## near-interfacial V_O in an amorphous Al2O3/InGaZnO4 bilayer, both layers amorphous, 0.2 Å from interface 1 on the amorphous InGaZnO4 side
HSE06 hybrid DFT results
remark: one site in one model; a metastable level; the glass itself may hold the carrier; this method missed its lab check
+1/0 CTL referenced to the VBM of amorphous InGaZnO4: 2.12 eV

## oxygen interstitial near the heterointerface of an amorphous SiO2 film on amorphous InGaZnO4, site in a-InGaZnO4 at 1.1 Å from interface no. 2, bound to 3 In in the +2 state and to 1 Ga plus 2 Zn in the -2 state
TASK results
remark: one site in one model; a metastable level in HSE06; the glass itself may hold the carrier; not converged with the cell's size; the same calculation in HSE06 missed its lab check
-1/-2 CTL referenced to the VBM of amorphous InGaZnO4: 0.79 eV